Q: What does r²SCAN give for an O atom (bonded to 1 In, 1 Ga and 1 Zn; 3.79 Å from the defect) at an O vacancy holding one H (charge +1; as H on metal; the missing O was bonded to 1 In, 1 Ga and 1 Zn; nearest metals Zn at 1.9 Å, In at 2.1 Å, Ga at 2.7 Å, Zn at 3.4 Å and Zn at 3.4 Å) in amorphous InGaZnO4 of low density (5.53 g/cm³) (remark: not checked against measurements; a learned potential made the glass; includes a lasting rearrangement of the glass; without the cell's charged background, about 0.2 eV higher per unit of positive charge; with the core hole its sign may differ)?
A: The initial-state O 1s binding-energy shift (relative to its element's mean in the defect-free film) is -0.17 eV and the initial-state O 1s binding-energy shift (relative to the same atom without the defect) is -0.16 eV.